Simulation summary

ZrVSiN in R3m was studied in PET-OMat-S (machine-learned potential), where its volume per atom equals 13.6 Å³ per atom. Within rigid-ion Morse (force field), magnesium zinc oxide (MgZn₇O₈) in Pm is found to have a volume per atom of 11.7 Å³ per atom. platinum palladium nickel silicide (Pt₄Pd₃NiSi₈) in Pm (+2% biaxial strain in the (001) plane) was studied in PBEsol, where its volume per atom equals 14.7 Å³ per atom. Within PBE, PtNi3Si4 in Pm is found to have a volume per atom of 13.0 Å³ per atom.